DFT results

gas-phase ion-pair formation e⁻ + Me2SO2 → CH3SO2⁻ + CH3⁺ + e⁻, parent molecule: dimethyl sulfone by ωB97M-V//ωB97X-D3(BJ) (remark: not checked against measurements) → thermochemical onset at 0 K 10.28 eV
bare Ru(0001) slab, pentakis(dimethylamido)tantalum adsorbed, 1.01 nm² periodic slab model by RPBE//r2SCAN+rVV10 (remark: not checked against measurements) → energy of molecular adsorption, with negative values meaning bound 2.46 eV